DFT results

Formula; Space group; System; Method; Remark; Result
amorphous Ga2O3; -; "Ga atom (neighbours O at 1.86, 1.93, 1.95 and 2.04 Å; H at 1.64 Å; nearest metal Ga at 3.09 Å; 1.64 Å from the defect) at an O vacancy holding one H (charge -1; as H on metal; the missing O was bonded to 3 Ga; nearest metals Ga at 2.0 Å, Ga at 2.0 Å, Ga at 2.6 Å, Ga at 2.7 Å and Ga at 3.0 Å)"; HSE06 ΔSCF on r2SCAN geometries; "not checked against measurements; a learned potential made the glass; metals trap two of the electrons; without the cell's charged background, about 0.2 eV higher per unit of positive charge"; EB(Ga 2p) − ⟨EB(Ga 2p, defect-free film)⟩ -0.43 eV
amorphous In-Ga-O with In:Ga = 3:1; -; "nearest metal to an H on metal at an O vacancy holding one H (charge -1; with two electrons trapped on metals)"; r2SCAN ΔSCF; "not checked against measurements; a learned potential made the glass; without the cell's charged background, about 0.2 eV higher per unit of positive charge; most sites may ionize in a larger cell; some sites aren't minima in HSE06; some sites include a lasting rearrangement of the glass; most sites are probably less stable than at charge +1"; "average Ga 2p chemical shift at 7 gallium sites from the mean gallium binding energy in the defect-free film -0.05 eV; lowest Ga 2p binding energy shift among 7 Ga sites with respect to the Ga average in the defect-free film -0.23 eV; Ga 2p core-level binding energy shift relative to the Ga average in the defect-free film (maximum over 7 sites where the atom is Ga) 0.16 eV"
a-InGaZnO (In:Ga:Zn = 2:1:1); -; nearest metal to an H on metal at interstitial H (charge -1); LAK ΔSCF on r2SCAN geometries; "not checked against measurements; a learned potential made the glass; without the cell's charged background, about 0.2 eV higher per unit of positive charge; some sites include a lasting rearrangement of the glass; most sites probably have a lower form"; "average Ga 2p chemical shift at 8 gallium sites from the mean gallium binding energy in the defect-free film -0.13 eV; lowest Ga 2p binding energy shift among 8 Ga sites with respect to the Ga average in the defect-free film -0.78 eV; Ga 2p core-level binding energy shift relative to the Ga average in the defect-free film (maximum over 8 sites where the atom is Ga) 0.27 eV"
amorphous In-Ga-O with In:Ga = 1:1; -; "nearest metal to an H on metal at an O vacancy holding one H (charge -1; with two electrons trapped on metals)"; LAK ΔSCF on r2SCAN geometries; "not checked against measurements; a learned potential made the glass; without the cell's charged background, about 0.2 eV higher per unit of positive charge; some sites may ionize in a larger cell; some sites aren't minima in HSE06; some sites include a lasting rearrangement of the glass; most sites are probably less stable than at charge +1"; "average Ga 2p chemical shift at 18 gallium sites from the mean gallium binding energy in the defect-free film -0.13 eV; lowest Ga 2p binding energy shift among 18 Ga sites with respect to the Ga average in the defect-free film -0.78 eV; Ga 2p core-level binding energy shift relative to the Ga average in the defect-free film (maximum over 18 sites where the atom is Ga) 0.64 eV; average Ga 2p binding energy of the 14 sites bonded to 3 O and 1 H minus the average for Ga in the defect-free film -0.12 eV; average Ga 2p binding energy of the 4 sites bonded to 4 O and 1 H minus the average for Ga in the defect-free film -0.17 eV"
pseudomorphic Al₀.₂₅Ga₀.₇₅N layer on a GaN(0001) substrate; -; "Ga atom (bonded to 1 H at 1.83 Å and 4 N at 1.97 to 2.03 Å; bonded to the added H; 1.6 Å into the GaN from the interface at the N face (000-1) of GaN) at interstitial H (charge -1; 2.3 Å into the GaN from the interface at the N face (000-1) of GaN) in a stack"; HSE06 ΔSCF; "atoms' shifts narrowly missed their lab check; one small model of the interface; the alloy is an ordered stand-in"; Ga 2p core-level shift (CLS) from the mean binding energy inside the GaN in the absence of the defect -0.73 eV
a-InGaZnO (In:Ga:Zn = 1:4:1); -; "Ga atom (neighbours O at 1.77, 1.83, 1.85 and 2.10 Å; nearest metal Ga at 2.79 Å; 2.94 Å from the defect) at an O vacancy (charge +2; the missing O was bonded to 3 Ga; nearest metals Ga at 2.3 Å, Ga at 2.3 Å, Ga at 2.9 Å, Zn at 3.0 Å and Ga at 3.0 Å)"; LAK ΔSCF on r2SCAN geometries; "not checked against measurements; a learned potential made the glass; includes a lasting rearrangement of the glass; without the cell's charged background, about 0.2 eV higher per unit of positive charge"; EB(Ga 2p) − ⟨EB(Ga 2p, defect-free film)⟩ 0.48 eV
a-InGaZnO (In:Ga:Zn = 3:2:1); -; "Ga atom (neighbours O at 1.81, 1.82, 1.84 and 1.91 Å; nearest metal In at 2.98 Å), quenched sample no. 8, free of defects"; r2SCAN ΔSCF; "not checked against measurements; a learned potential made the glass"; EB(Ga 2p) − ⟨EB(Ga 2p, defect-free film)⟩ 0.00 eV
amorphous In-Ga oxide (In:Ga = 1:5); -; "Ga atom (neighbours O at 1.84, 1.85 and 1.89 Å; H at 1.57 Å; nearest metal Ga at 2.95 Å; 1.57 Å from the defect) at an O vacancy holding one H (charge -1; as H on metal; the missing O was bonded to 3 Ga; nearest metals Ga at 1.4 Å, Ga at 1.9 Å, Ga at 2.0 Å, Ga at 3.2 Å and Ga at 3.5 Å)"; LAK ΔSCF on r2SCAN geometries; "not checked against measurements; a learned potential made the glass; metals trap two of the electrons, and in HSE06 such forms are almost never as stable as charge +1; without the cell's charged background, about 0.2 eV higher per unit of positive charge"; EB(Ga 2p) − ⟨EB(Ga 2p, defect-free film)⟩ -0.46 eV
zinc-blende GaP; F-43m; vacancy of Ga next to a vacancy of P, charge 0, atom: Ga with 3 P at 2.29 to 2.31 Å, 2.9 Å from the defect; r2SCAN ΔSCF; "such values missed their lab check, which had only other elements; one k-point can split like atoms by about 0.3 eV; less sure, as charge may have moved towards the hole"; "Ga 2p core-level shift (CLS) referenced to the ideal bulk crystal 0.70 eV; final-state contribution to the Ga 2p core-level shift relative to the perfect crystal -0.08 eV"
zinc-blende gallium(III) arsenide; F4̄3m; Zn_Ga–V_As, charge 0, atom: Ga with 3 As at 2.50 to 2.62 Å and 1 Ga at 2.98 Å, 2.0 Å from the defect; PBEsol ΔSCF on r2SCAN geometries; "such values missed their lab check, which had only other elements; one k-point can split like atoms by about 0.3 eV"; Ga 2p core-level shift (CLS) referenced to the ideal bulk crystal -0.17 eV
a-InGaZnO (In:Ga:Zn = 1:1:2); -; "Ga atom (neighbours O at 1.79, 1.85, 1.86 and 1.90 Å; nearest metal In at 2.99 Å; 2.53 Å from the defect) at interstitial H (charge +1; as a hydroxyl; nearest metals Ga at 2.5 Å, In at 2.7 Å, Zn at 2.7 Å, Zn at 2.7 Å and Zn at 2.9 Å)"; LAK ΔSCF on r2SCAN geometries; "not checked against measurements; a learned potential made the glass; without the cell's charged background, about 0.2 eV higher per unit of positive charge"; EB(Ga 2p) − ⟨EB(Ga 2p, defect-free film)⟩ 0.41 eV
amorphous Ga-Zn-O with Ga:Zn = 2:1; -; "Ga atom (with a share of the trapped electrons; neighbours O at 1.87, 1.90 and 1.96 Å; nearest metal Zn at 2.71 Å; 2.79 Å from the defect) at interstitial H (charge -1; as a hydroxyl; nearest metals Zn at 2.3 Å, Ga at 2.4 Å, Ga at 2.5 Å, Ga at 2.7 Å and Ga at 2.8 Å)"; LAK ΔSCF on r2SCAN geometries; "not checked against measurements; a learned potential made the glass; metals trap two of the electrons; includes a lasting rearrangement of the glass; without the cell's charged background, about 0.2 eV higher per unit of positive charge"; EB(Ga 2p) − ⟨EB(Ga 2p, defect-free film)⟩ -0.24 eV